| Crystal | Space group | Case | Method | Remark | Result |
|---|---|---|---|---|---|
| TeAsCl | P6$_3$mc, No. 186 | 2D sheet, 1-layer | r2SCAN+rVV10 | - | hole effective mass (harmonic mean over directions) 0.850 mₑ |
| Na$_2$LaYTe$_2$S$_2$ | P2/m, No. 10 | - | vdW-DF2 | doubtful | hole effective mass (harmonic mean over directions) 0.616 mₑ |
| RhTeBr | C2/m, No. 12 | - | r2SCAN+D3(BJ) | - | hole effective mass (harmonic mean over directions) 0.985 mₑ |
| BeHg3TeS3 | Amm2 | - | DFT-r2SCAN | - | hole effective mass (harmonic mean over directions) 0.117 mₑ; mixing enthalpy with respect to Amm2 BeHg$_3$Te$_4$ and Amm2 BeHg$_3$S$_4$ -11.89 meV/atom |
| CuCd$_2$GaTe$_4$ | I$\bar{4}$2m, No. 121 | - | DFT-PBEsol | - | hole effective mass (harmonic mean over directions) 0.095 mₑ |
| BaAu$_2$SnSe$_2$S$_2$ | C2, No. 5 | - | mBJ | - | hole effective mass (harmonic mean over directions) 0.732 mₑ |
| Zn$_5$S$_2$SeTe$_2$ | Cm, No. 8 | - | DFT-PBEsol | doubtful | hole effective mass (harmonic mean over directions) 0.240 mₑ |
| Zn$_5$CdS$_5$Se | P2, No. 3 | - | r2SCAN+D3(BJ)-ATM | - | hole effective mass (harmonic mean over directions) 0.381 mₑ; mixing enthalpy with respect to C222 Zn$_6$S$_5$Se and C222 Cd$_6$S$_5$Se 9.668 meV/atom |
| PbO | P6$_3$mc, No. 186 | 2D sheet, 4-layer stack | vdW-DF-cx | - | hole effective mass (harmonic mean over directions) 2.571 mₑ |
| Rb$_2$CaZn$_2$Se$_4$ | C2/m, No. 12 | - | PBEsol+D3(BJ) | doubtful | hole effective mass (harmonic mean over directions) 0.800 mₑ |
| HfZr$_2$S$_3$Se$_3$ | R3, No. 146 | - | DFT (LDA) | - | hole effective mass (harmonic mean over directions) 0.275 mₑ |
| Cs3KTe2Cl8I4 | P-4m2 | - | DFT-PBEsol | - | hole effective mass (harmonic mean over directions) 1.350 mₑ; maximum phonon frequency at Γ (simulation cell) 264.6 cm^-1; median of the optical transition energies 4.541 eV |